First-principles data

Q: What does HSEsol give for monoclinic TbTiO<sub>3</sub>F (space group No. 12) (remark: 4f levels left out)?
A: The calculated lowest direct bandgap is 5.46 eV.